{"compound": "Si3N4(0001) (β phase, NH2: 6.0 nm⁻², NH: 6.0 nm⁻²)", "system": "surface N atom (bonded to H and Si, and to C of the adsorbate; accepting an H bond from N, donating an H bond to N; level with the adsorbate-free surface's top heavy atom) beside reacted CH2 (turned into CH3 (with H from the slab, on N)), at a coverage of 0.67/nm²", "method": "r2SCAN on r2SCAN+rVV10 geometries", "remark": "other products may be lower", "Bader charge on N in the ground state [e]": -1.60, "final-state partial charge on N from Bader analysis, including the charge of the core hole [e]": -1.38}